Calculated properties

According to r2SCAN+D3(BJ)-ATM, Se substituting for As (4-fold site) in KCd2Zn2As3 [R-3m] (1 in 12) (remark: doubtful) has a substitutional energy of -0.02 eV.
According to SCAN+rVV10, the CsEuS2(11-20) surface [No. 166] (4.1 Å thick) has a largest on-site spin moment of 6.274 μB.
At the DFT (PBEsol) level, a neutral Ni vacancy (site 2 of 5) in MoNi14Ge [P4/mmm] (32-atom cell) shows a mean outward displacement of first-shell atoms from the defect site of -0.020 Å and a maximum host-atom displacement Δr_max of 0.050 Å.
At the SCAN level, a neutral vacant As site (Va_As) (6-fold site) in ScRh6As4 [No. 187] (periodic cell with 33 atoms) (remark: doubtful: the average over energy may be far from the value at the Fermi level itself, and can even change the other way) shows a D(E) averaged from about 0.4 eV below to about 0.4 eV above EF of 0.473 states/eV per atom.
According to rVV10, a neutral H interstitial defect (H_i) in MnGeCl4 [No. 12] (36-atom simulation cell, with respect to the elemental phases) has an E_f of 1.58 eV.
In the lab, In2Ge2O7 (C2/m) shows a band gap of 4.43 eV. According to r2SCAN+rVV10, cubic In2Ge2O7 has a calculated widest DOS gap near the Fermi level EF of 2.035 eV and a calculated HOMO-LUMO gap of 2.035 eV.
According to AM05, the Ti2In2N(11-20) surface [No. 166] (7.8 Å thick) has a D(E) averaged from about 0.2 eV below to about 0.2 eV above EF of 0.729 states/eV per atom.
At the r2SCAN meta-GGA level, a neutral O interstitial defect (O_i) in La2AgCu3As4 [No. 115] (30-atom simulation cell, with respect to the elemental phases) shows an E_f of -2.13 eV.
At the r2SCAN+SOC level, Ga substituting for Hg (9-fold site) in Ca5Hg3 [Fmmm] (1 in 12) shows a D(E) averaged from about 0.4 eV below to about 0.4 eV above EF of 0.790 states/eV per atom.
According to r2SCAN meta-GGA, Ga5Al3PAs7 [No. 1] has a calculated widest DOS gap near the Fermi level EF of 1.596 eV and a calculated HOMO-LUMO gap of 1.596 eV.
At the r2SCAN meta-GGA level, Ga6Al2P4SbAs3 [No. 8] shows a volume of 22.2 A^3/atom.
According to r2SCAN meta-GGA, Ru2ZnAl3 [No. 123] has a D(E) averaged from about 0.4 eV below to about 0.4 eV above EF of 0.272 states/eV per atom.
According to DFT (PBEsol), a neutral vacant Pd site (Va_Pd) in K2PdF3Cl [No. 38] (periodic cell with 28 atoms) has a calculated widest DOS gap near the Fermi level EF of 2.211 eV and a calculated HOMO-LUMO gap of 0.000 eV.
According to r2SCAN meta-GGA, HfTiAs [No. 139] has a volume of 17.2 A^3/atom.
According to r2SCAN-L, In3GaSe3S [No. 26] has a calculated minimum direct band gap of 0.954 eV.
According to r2SCAN+D3(BJ)-ATM, the ScRhPtIn(100) surface [No. 119] (12.8 Å thick) has a calculated energy band gap of 0.00 eV.
At the r2SCAN meta-GGA level, neutral La on the Au site (La_Au) in LaAuAl [No. 44] (24-atom simulation cell, with respect to the elemental phases) shows an E_f of 2.75 eV.
At the r2SCAN+D4 level, KHSeO3 [No. 2] shows a calculated energy band gap of 4.80 eV.
According to PBEsol+D3, the RbAu2AsS4(100) surface [No. 23] (9.3 Å thick) (remark: doubtful: it includes the strain energy of another functional's geometry) has a surface energy per unit area of 0.41 J/m².
According to r2SCAN meta-GGA, a two-dimensional structure of Bi3SbGa2Te9 [No. 8] (1 monolayer) (remark: doubtful) has a conduction band minimum below the vacuum level of 4.60 eV.
According to DFT (PBEsol), Fe2PtNi [No. 119] has a net magnetization of 1.63 μB/atom.
According to mBEEF, Ru2CuAl3 [No. 123] (remark: doubtful: the average over energy may be far from the value at the Fermi level itself, and can even change the other way) has a D(E) averaged from about 0.4 eV below to about 0.4 eV above EF of 0.333 states/eV per atom.
At the PBEsol+DMFT level, the (110) surface of FeCo2Al3 [P4/mmm] (4.0 Å film) shows a largest long-lived d-shell local moment in the paramagnetic state of 1.714 μB and a largest instantaneous d-shell magnetic moment of 2.237 μB.
At the SevenNet-l3i5 (machine-learned potential) level, the CeO(001) surface [No. 225] (12.3 Å thick) shows a surface energy per unit area of 0.74 J/m².
At the WC level, the V4AuAsN2(11-20) surface [No. 187] (7.5 Å thick) (remark: doubtful: it includes the strain energy of another functional's geometry) shows a surface energy per unit area of 2.16 J/m².
According to r2SCAN meta-GGA, a Pt dopant on an Ir site (Pt_Ir) in Ca2IrInN [No. 123] (1 out of 6) has a length of lattice vector a of 5.111 Å, a lattice parameter c of 3.819 Å, a ⟨d⟩ from the doped site to its 2 NNs of 1.965 Å and a relative change in volume per atom of 0.225 %.
According to PET-OMat-S (machine-learned potential), neutral W on the Pt site (W_Pt) (next to 9 Pt and 3 W) in WPt5 [No. 155] (Pt-rich environment, 24 atoms per supercell) has an E_f of 1.17 eV.
According to r2SCAN meta-GGA, the (11-20) surface of In2Ga2N3As [R3m] (3.5 Å film) has a conduction band minimum below the vacuum level of 3.69 eV.
According to HSE06 hybrid DFT, a Pt dopant on a Co site (Pt_Co) in Ru3CoAl4 [No. 123] (1 out of 4) has a D(E) averaged from about 0.4 eV below to about 0.4 eV above EF of 0.452 states/eV per atom.
According to r2SCAN meta-GGA, an As dopant on a N site (As_N) (next to 1 Ge and 3 Si) in SnGe2Si3N8 [No. 166] (1 out of 16) has a substitutional energy of 4.44 eV.
According to HSE06 hybrid DFT, BaPt2P3 [No. 14] has a calculated widest DOS gap near the Fermi level EF of 0.494 eV and a calculated HOMO-LUMO gap of 0.494 eV.
According to DFT-LDA, a neutral vacant As site (Va_As) in CsNa2As [No. 59] (32-atom simulation cell, with respect to the elemental phases) (remark: doubtful: it includes the strain energy of another functional's geometry) has an E_f of 2.47 eV.